Computed values

ScInGaN$_{3}$ (No. 156), neutral In-on-Ga antisite (In$_{\mathrm{Ga}}$), 24-atom supercell, referenced to the pure elements by SevenNet-0 (machine-learned potential) => formation energy 0.8 eV
CuP$_{2}$ (copper diphosphide) (No. 14), neutral P vacancy (V$_{\mathrm{P}}$) (5-fold site), supercell size: 24 atoms, chemical potential limit: P-rich by r²SCAN => formation energy 2.3 eV
Cd3ZnS4 (P-43m), neutral Zn vacancy, 32-atom cell, from the pure elements by PBEsol => formation energy 4.3 eV
TiNi$_{5}$ (No. 216), neutral Ti vacancy (V$_{\mathrm{Ti}}$), supercell size: 24 atoms, chemical potential limit: Ni-rich by LDA => formation energy 3.7 eV